{"formula": "amorphous oxide of In and Zn in the atomic ratio 1:3", "case": "O atom (neighbours Zn at 1.92 Å (which has 4 O), Zn at 2.02 Å (4 O), Zn at 2.04 Å (4 O), In at 2.16 Å (5 O); 2.46 Å from the defect) at interstitial H (charge 0; as H on metal; nearest metals Zn at 1.8 Å, Zn at 1.8 Å, Zn at 2.4 Å, Zn at 3.0 Å and Zn at 3.1 Å)", "xc": "r²SCAN", "remark": "a learned potential made the glass; the structure isn't a minimum in HSE06; this form is never the stable one in HSE06", "A_iso(¹⁷O) [MHz]": -23.7, "principal ¹⁷O hyperfine coupling constant of smallest magnitude [MHz]": -6.3, "intermediate-magnitude principal value of the ¹⁷O hyperfine tensor [MHz]": -6.5, "largest-magnitude ¹⁷O A-tensor principal component [MHz]": -58.3}
{"formula": "freestanding HfO₂ membrane with (110) faces and 8 cation layers, derived from the monoclinic P21/c polymorph", "case": "with 3 NH3 taken up on each face per 38 Å² cell", "xc": "r2SCAN+rVV10", "remark": "not checked against measurements; some molecules are loosely bound and turn easily; sensitive to the arrangement of H; the k-mesh can miss a band edge", "electron affinity E_vac − EC (bulk EC, avg. of both faces) [eV]": 0.94}
{"formula": "clean InAs(110)", "case": "reaction Be (adatom) + In (top layer) → Be (top layer) + In (adatom) (an adatom's exchange into the top layer), 1.57 nm² cell", "xc": "transition-state theory on HSE06-D3(BJ)//r2SCAN+rVV10", "remark": "not checked against measurements", "log10 of the rate coefficient for crossing the barrier, in s⁻¹, at 400 °C": 10.0, "log10 of the rate coefficient for crossing the barrier, in s⁻¹, at 550 °C": 10.5, "log10 of the rate coefficient for crossing the barrier, in s⁻¹, at 700 °C": 10.9}
{"formula": "quartz (SiO₂)", "sg": "P3₂21", "case": "Au interstitial defect (Auᵢ), charge +2, spin 1/2, about C2 symmetry, nucleus: Si with 4 O at 1.59 to 1.66 Å, 3.33 Å from the atom with the most spin, mean of 2 alike", "xc": "HSE06", "remark": "the isotropic part lacks core polarization", "Si-29 contact hyperfine constant [MHz]": 3.02, "anisotropic HF interaction constant b for ²⁹Si (defined by A∥ = a + 2b) [MHz]": -0.30}